Task: estimate the r²SCAN+D4 result for triclinic C₆H₈I₄Hg₂N₂ (space group P-1, triclinic).
Answer: computed band gap 2.53 eV

Task: estimate the MACE-MPA-0 (machine-learned potential) result for hexagonal Zr₄AuAsO₂ (space group P-6m2, hexagonal).
Answer: shear modulus (Hill average) 45.66 GPa, Young's modulus (Hill average) 125.2 GPa, elastic constant C11 196.0 GPa, elastic constant C12 133.8 GPa, elastic constant C13 142.2 GPa and elastic constant C33 236.1 GPa

Task: estimate the r2SCAN result for monoclinic Cr₄Mo₃ (space group C2/m, monoclinic) (+1.5% biaxial strain in the (001) plane).
Answer: volume 13.5 Å³/atom

Task: estimate the rSCAN result for rhombohedral BaB₂HfO₆ (space group R-3, rhombohedral).
Answer: mean electron mass 1.16 m_e

Q: What does PBEsol give for HfZr4In (space group Cmmm)?
A: The lowest optical phonon at the zone centre (negative if imaginary) is 96.77 cm⁻¹.

Task: estimate the PBEsol result for monoclinic AgGaOS (space group P2₁/c, monoclinic).
Answer: lattice constant a 9.062 Å, lattice constant b 5.235 Å, lattice constant c 6.003 Å, density 5.263 g/cm³, mean distance to the nearest neighbour 2.089 Å and β of the conventional cell 90.83 °

Task: estimate the AM05 result for A15 Cr₃Ge (-1% uniaxial strain along [111]).
Answer: density of states within about 0.2 eV of the Fermi level 0.742 states/eV per atom, energy relative to the unstrained cell 1.302 meV/atom and uniaxial stress, positive in tension -3.567 GPa

Q: What does r2SCAN give for a sheet of HfTaS2Se2 (+4.8% biaxial strain in its plane)?
A: The density of states within about 0.2 eV of the Fermi level is 0.502 states/eV per atom, the energy relative to the unstrained cell is 49.66 meV/atom and the mean in-plane stress, positive in tension is 4.121 N/m.

Task: estimate the HSE06 result for ZrSiS4 (space group I41/amd) (at 2 GPa).
Answer: volume 20.6 Å³/atom

Task: estimate the SevenNet-l3i5+D3(BJ) (machine-learned potential) result for orthorhombic C₄H₆N₂O₂Ge (space group Pmmn, orthorhombic).
Answer: energy of formation -0.34 eV/atom

Task: estimate the PBEsol result for tetragonal MnCo₅Ga₄ (space group P4/mmm, tetragonal).
Answer: energy of formation -0.27 eV/atom

Q: What does PET-OMAD-S (machine-learned potential) give for rhombohedral Ti₂GaC (space group R3m, rhombohedral) (remark: without LO-TO splitting)?
A: The top optical phonon is 654 cm-1.

Q: What does PBEsol give for CaCuF6 (space group R-3)?
A: The energy of formation is -2.11 eV/atom.

Q: What does r2SCAN give for CaTiO3 (space group I4/m) (on the lattice of PbTiO3)?
A: The mean distance to the nearest neighbour is 1.920 Å and the mean distance from the Ca site to its 5 nearest neighbours is 2.357 Å.

Q: What does HSE06 give for tetragonal LaCo₁₂ (space group I4/mmm, tetragonal)?
A: The computed band gap is 0.00 eV.

Q: What does HSE06 give for orthorhombic SrV₁₀O₁₅ (space group Cmce, orthorhombic) (remark: doubtful)?
A: The largest spin moment on one atom is 1.844 μB.

Q: What does r²SCAN+rVV10 give for rhombohedral MgGe₃S₂Se₂ (space group R-3m, rhombohedral) (remark: doubtful)?
A: The mean electron mass is 0.28 m_e.

Q: What does SevenNet-0 (machine-learned potential) give for rhombohedral Sr₃Ta₂O₈ (space group R-3m, rhombohedral)?
A: The volume is 16.3 Å³/atom.

Task: estimate the SOGGA result for cubic Y₄P₃Bi (space group Pm-3m, cubic) (at 1 GPa).
Answer: volume 23.6 Å³/atom

Q: What does PET-OMAD-S (machine-learned potential) give for cubic Sc₂PdCu (space group Fm-3m, cubic)?
A: The shear modulus (Hill average) is 40.41 GPa, the Young's modulus (Hill average) is 107.3 GPa, the elastic constant C11 is 139.8 GPa, the elastic constant C12 is 85.36 GPa, the elastic constant C44 is 52.68 GPa and the Poisson's ratio (Hill average) is 0.327.

Q: What does PET-OMat-S (machine-learned potential) give for orthorhombic Au₂SnSb (space group Pmc2₁, orthorhombic)?
A: The energy of formation is -0.12 eV/atom.

Q: What does PET-OMat-S (machine-learned potential) give for NiW3 (space group Fm-3m)?
A: The energy of formation is 0.26 eV/atom.

Q: What does MACE-MPA-0 (machine-learned potential) give for tetragonal NaCu₂VTe₄ (space group P-42m, tetragonal)?
A: The volume is 34.3 Å³/atom.

Q: What does N12 give for cubic In₂MnZnF₆ (space group Fm-3m, cubic) (-2% uniaxial strain along [110])?
A: The net moment is 0.50 μB/atom.

Q: What does PBEsol give for tetragonal Fe₂Cu₄InGa (space group P4/mmm, tetragonal)?
A: The density of states within about 0.2 eV of the Fermi level is 0.883 states/eV per atom, the spin polarisation near the Fermi level is -63.04 %, the largest spin moment on one atom is 2.462 μB, the magnetocrystalline anisotropy (positive for an easy axis) is 0.023 meV/atom, the magnetocrystalline anisotropy per volume (positive for an easy axis) is 0.291 MJ/m³ and the orbital moment of the most magnetic element is 0.067 μB.

Q: What does r²SCAN+D3(BJ) give for monoclinic C₆Cl₄O₂ (space group P2₁/c, monoclinic) (at 4.5 GPa)?
A: The computed smallest direct gap is 1.323 eV.

Task: estimate the PET-OMat-S (machine-learned potential) result for cubic NaTaO₃ (space group Pm-3m, cubic).
Answer: bulk modulus 193 GPa

Task: estimate the OFR2 result for CrNi5P (space group P4/mmm).
Answer: net moment 0.44 μB/atom

Q: What does r2SCAN give for trigonal TiV₃In₂B₂ (space group P3m1, trigonal)?
A: The density of states within about 0.2 eV of the Fermi level is 0.435 states/eV per atom.

Q: What does PBEsol+DMFT give for trigonal MnTiSb₂ (space group P-3m1, trigonal) (on the lattice of MnHfSb2)?
A: The largest lasting moment of a d shell in the paramagnet is 3.731 μB and the largest instantaneous moment of a d shell is 3.846 μB.

Q: What does revM11 give for tetragonal BeHgGeSe₄ (space group I-4, tetragonal)?
A: The computed band gap is 5.95 eV.

Q: What does TASK give for cubic KBaHgSb (space group F-43m, cubic) (remark: doubtful)?
A: The extinction coefficient at 589 nm is 1.755.